Calculated properties

When CrTeI (P3m1) is calculated with r2SCAN+rVV10, the in-plane (ab) electron effective mass is 0.66 m0 and the electron effective mass along [001] is 1.0 m0.